[r2SCAN meta-GGA] Sc2Ti3Ge4 (Pnma), (010) surface: surface energy σ = 1.48 J/m²
[r2SCAN meta-GGA] Cs2HgRu(CN)6 (Fm-3m, No. 225), (210) surface plane (remark: perhaps lowered by a distortion): surface energy σ = 0.42 J/m²
[r2SCAN meta-GGA] Zn4PS2Br (Pmn2_1, No. 31), (230) surface plane: surface energy σ = 0.41 J/m²
[r2SCAN meta-GGA] Sr3IrO6 (R-3c), (11-23) surface (remark: may be polar): surface energy σ = 1.07 J/m²
[r2SCAN meta-GGA] KMn3Sb4 (P-3m1), (10-14) surface: surface energy σ = 0.51 J/m²
[r2SCAN meta-GGA] CsBiO(SO4) (P-1, No. 2), (010) surface plane: surface energy σ = 0.15 J/m²
[r2SCAN meta-GGA] Bi4Ti3O12 (I-43d, No. 220), (211) surface plane (remark: may be polar): surface energy σ = 0.90 J/m²
[r2SCAN meta-GGA] MnTiN2 (Pna2_1, No. 33), (001) surface plane (remark: may be polar): surface energy σ = 1.71 J/m²
[r2SCAN meta-GGA] Mo2NiRu (Pmmn), (001) surface, no spin: surface energy σ = 2.53 J/m²
[r2SCAN meta-GGA] YGe3 (Cmcm, No. 63), (021) surface plane: surface energy σ = 0.86 J/m²
[r2SCAN meta-GGA] Ag2MgGeS4 (I-4), (101) surface (remark: may be polar): surface energy σ = 0.50 J/m²
[r2SCAN meta-GGA] Zr2Fe3Co (R-3m, No. 166), (0001) surface plane: surface energy σ = 2.40 J/m²
[r2SCAN+rVV10] Na2SbOF5 (Pmn21), (101) surface: surface energy σ = 0.44 J/m²
[r2SCAN+rVV10] Na4HgTe2 (P4/mmm, No. 123), (100) surface plane: surface energy σ = 0.33 J/m²
[r2SCAN+rVV10] KSc2AsS2 (P6_3/mmc, No. 194), (10-12) surface plane: surface energy σ = 0.82 J/m²
[r2SCAN meta-GGA] InAs3O9 (P-6c2, No. 188), (10-12) surface plane (remark: perhaps lowered by a distortion): surface energy σ = 0.63 J/m²
[r2SCAN+rVV10] SnGe8 (P-3, No. 147), (2-1-11) surface plane: surface energy σ = 1.20 J/m²
[r2SCAN meta-GGA] Sc2CS (P6_3/mmc, No. 194), (10-10) surface plane: surface energy σ = 1.26 J/m²
[r2SCAN meta-GGA] Zn15GeS16 (I-43m, No. 217), (310) surface plane (remark: perhaps lowered by a distortion): surface energy σ = 0.87 J/m²
[r2SCAN meta-GGA] TaW3N6 (P-31m, No. 162), (0001) surface plane: surface energy σ = 0.05 J/m²
[r2SCAN meta-GGA] Be8(SeO5)(SeO4)7 (P1), (02-1) surface: surface energy σ = 0.49 J/m²
[r2SCAN+rVV10] CuSc2SbTe2 (P2/m, No. 10), (001) surface plane: surface energy σ = 0.21 J/m²
[r2SCAN meta-GGA] AlZr4N3 (P63/mmc), (10-13) surface: surface energy σ = 2.08 J/m²
[r2SCAN meta-GGA] Zr2Ti19Al39 (Pmm2), (010) surface: surface energy σ = 1.90 J/m²